Computed values

Q: What does PBEsol+D3(BJ) give for ordered Na<sub>2</sub>MgSe<sub>0.5</sub>S<sub>1.5</sub> [Fmm2, orthorhombic]?
A: The alloy formation enthalpy from the P-4m2 parent compounds Na<sub>2</sub>MgSe<sub>2</sub> and Na<sub>2</sub>MgS<sub>2</sub> is 0.565 meV/atom.